First-principles data

r²SCAN gives Ta2Rh2GaAl in P-6m2 an enthalpy of formation of -0.59 eV per atom.
DFT-LDA predicts that the La-Ir-Pd compound La3Ir7Pd2 in No. 166 has an electronic DOS in a window of about ±0.4 eV centered on the Fermi energy of 0.850 states/eV per atom.